1. Cl at the Σ3 (111)[1-10] symmetric tilt grain boundary of bcc W, lowest-energy site, one solute atom per 0.70 nm²: r2SCAN distance from the Cl solute to the nearest W atom 2.27 angstrom, net Bader charge of the Cl solute -1.02 e, Voronoi volume of the Cl solute 13.3 Å^3